Computed values

HSE06 (partly with r²SCAN force constants) + T-matrix and Boltzmann transport predicts that La on Si's site in 3C-SiC [F-43m] (charge -1, no free-carrier scattering, 1e20 defects/cm³) (remark: the same calculation in r2SCAN missed its lab check on dopants that give free carriers; the defect's scattering is probably a little low; may not be converged in the phonon mesh; from a small supercell, whose images affect the defect strongly) has a lattice thermal conductivity at 300 K (free paths limited by boundaries to 20 nm) of 30.7 W/(m K), a lattice thermal conductivity at 300 K (free paths limited by boundaries to 100 nm) of 66.8 W/(m K) and a lattice thermal conductivity at 300 K (free paths limited by boundaries to 1000 nm) of 101 W/(m K).